HSE06 run on all-amorphous HfO2-on-SiO2 stack, Hf atom (bonded to 6 O at 1.97 to 2.73 Å; 2.1 Å from the defect's centre; 4.8 Å into the amorphous HfO2 from the interface) at an O vacancy (charge +1; spin moment 1 μB; 5.5 Å into the amorphous HfO2 from the interface) in a stack (remark: one small model of the interface) finished: IAO atomic charge of hafnium in the electronic ground state = 1.38 e
HSE06 run on all-amorphous HfO2-on-InGaZnO4 stack, Hf atom (bonded to 7 O at 2.08 to 2.33 Å; 5.7 Å into the amorphous HfO2 from the interface) in a stack (remark: one small model of the interface) finished: IAO atomic charge of hafnium in the electronic ground state = 1.60 e